TiAl<sub>3</sub> (titanium trialuminide) (I4/mmm, tetragonal), one I atom captured by the Al monovacancy, the lowest of the inequivalent Al sites, I next to 4 Ti and 8 Al
functional: r²SCAN
Bader charge of I: -1.26 e
Bader volume of I: 27.2 Å³

Ru(0001)-(2×2) with 0.25 ML of O in hcp sites, I atom (bonded to Si) of intact adsorbed SiI4, coverage 0.99 per nm²
functional: r²SCAN on r²SCAN+rVV10 geometries
remark: at best metastable, as a reacted form is lower
Bader charge of I (ground state): -0.39 e